Computed values

Calculations on the (11-20) face of delafossite AgInO2 [#166] (film thickness 4.9 Å) with PBEsol yield an E_vac − E_CBM of 4.49 eV.
Calculations on GaAlAs2 [#8] with SevenNet-l3i5 (machine-learned potential) yield an average volume per atom of 23.8 Å³/atom.
With r2SCAN, we obtain for ZnCdBi4O12 [#6] (remark: doubtful: the gap is so narrow that the bands may be inverted) an electron band mass of 0.34 mₑ.
Calculations on the (100) face of CaYAgGe [#12] (film thickness 16.6 Å) with rev-vdW-DF2 yield a density of electronic states g(E) within roughly 0.2 eV on either side of the Fermi level of 0.625 states/eV per atom.
With LDA, we obtain for the (110) face of bcc In (film thickness 5.4 Å) a surface formation energy of 0.48 J m⁻². As measured, In (I4/mmm) has a mean surface energy of 0.63 J/m² (generally measured just below melting point).
Calculations on VMoC [I-4m2] with PBEsol yield a lattice parameter a of 4.155 Å, a unit cell dimension c of 8.065 Å, a mass density of 7.582 g cm⁻³, an avg. NN distance rNN of 1.994 Å and a separation of the closest pair of atoms of 1.993 Å.
With LDA, we obtain for In_Ga^0 in In3GaN4 [#186] (32-atom supercell, elemental reference states) an E_form of 1.31 eV.
Calculations on the (110) surface of rock-salt ZrN [Fm-3m] (4.8 Å film) with PBEsol yield a surface formation energy of 2.99 J m⁻².
Calculations on the (100) face of BaCdSbF [#129] (film thickness 4.6 Å) with PET-OMat-S (machine-learned potential) yield a surface formation energy of 0.40 J m⁻².
Calculations on Al_N^0 (next to 6 Al) in GaAl2N3 [#164] (24-atom simulation cell) with MS2 (remark: doubtful: the moment doesn't fit the electron count, so bands are partly filled on this k-mesh) yield a total magnetization of the cell of 0.625 μ_B and a max. atomic spin moment ms of 0.125 μ_B.
With PBE, we obtain for S_i^0 in Cd4Hg2SSe5 [#8] (36-atom supercell, elemental reference states) an E_form of 1.26 eV.
Calculations on CdTaVO6 [#8] with optB88-vdW (remark: doubtful) yield an electron band mass of 2.43 mₑ.
Calculations on NbVN2 [P-6] with PBEsol yield a lattice parameter a of 4.908 Å and a unit cell dimension c of 5.493 Å.
Calculations on CuVOTe [#129] with PBEsol yield an average volume per atom of 15.2 Å³/atom.
With PBE, we obtain for a freestanding sheet of CdFeBr4 a max. atomic spin moment ms of 3.491 μ_B.
Calculations on Fe2O3 [#167] with PBE yield a lattice parameter a of 4.774 Å, a unit cell dimension c of 13.34 Å, a mass density of 6.044 g cm⁻³, an avg. NN distance rNN of 1.895 Å and a separation of the closest pair of atoms of 1.895 Å. In experiments on Fe2O3 (R-3c), a = 5.035, c = 13.824 Å (hematite, powder XRD Rietveld) and the density is 5.26 g/cm³ (hematite, from specific gravity).
Calculations on V_Mo^0 in TiMo [#65] (in the molybdenum-rich limit, using a cell of 32 atoms) with MACE-MPA-0 (machine-learned potential) yield an E_form of 2.90 eV.
With PBEsol, we obtain for V_K^0 in KNi2Se2 [#139] (25-atom simulation cell) a density of electronic states g(E) within roughly 0.4 eV on either side of the Fermi level of 1.079 states/eV per atom.
With LDA, we obtain for LaYCl6 [#174] (remark: doubtful: it includes the strain energy of another functional's geometry) a ΔH_mix relative to LaCl3 (P63/m) and YCl3 (P63/m) of 11.52 meV atom⁻¹.
With r2SCAN, we obtain for the (010) surface of Mg2CdZnO4 [Amm2] (12.0 Å film) a calculated Eg^dir of 1.547 eV.
Calculations on a neutral Mg vacancy in chalcopyrite MgSiN2 [I-42d] (32-atom cell, from the pure elements) with PBE (remark: doubtful: it includes the strain energy of another functional's geometry) yield an E_form of 5.54 eV.
Calculations on O_i^0 in LaHg2 [#191] (36-atom supercell at -1% equibiaxial strain parallel to (0001), La-rich growth conditions) with MACE-MPA-0 (machine-learned potential) yield an E_form of -3.86 eV.
Calculations on the (100) face of Cd2ZnS2Se [#119] (film thickness 8.1 Å) with PBEsol yield an E_vac − E_CBM of 4.20 eV.
With PBE, we obtain for the (100) surface of Hf2Mo2CN [Cmmm] (13.9 Å film) a density of electronic states g(E) within roughly 0.2 eV on either side of the Fermi level of 0.685 states/eV per atom.
With HSE06@PBE, we obtain for the (010) surface of SnGeTe2 [Cm] (4.3 Å film) an E_vac − E_CBM of 3.66 eV.
Calculations on Na4MoWO8 [#216] with PBEsol (remark: doubtful) yield an electron band mass of 6.91 mₑ.
With PBE, we obtain for the (010) face of Ni2AlAs [#26] (film thickness 5.7 Å) a density of electronic states g(E) within roughly 0.2 eV on either side of the Fermi level of 0.638 states/eV per atom.
With PBEsol, we obtain for the (111) surface of Mg2OsH6 [Fm-3m] (15.3 Å film) an E_vac − E_CBM of 1.99 eV.
Calculations on ThCo2As2 [P4/nmm] with MACE-MPA-0 (machine-learned potential) yield a lowest zone-center optical phonon frequency (negative if imaginary) of 70.72 cm-1.
Calculations on the (11-20) face of Al2PSb [#160] (film thickness 10.3 Å) with PET-OMAD-S+D3(BJ) (machine-learned potential) yield a surface formation energy of 0.89 J m⁻².
With PBE, we obtain for Fe substituting for In in Al3InN4 [P-43m] (1 in 4) a calculated largest energy gap near the Fermi level of 1.198 eV and a calculated gap between the highest occupied and lowest unoccupied levels of 1.198 eV.
With HSE06@PBE, we obtain for the (11-20) face of MgBe2As2 [#164] (film thickness 7.5 Å) a calculated energy band gap of 1.73 eV.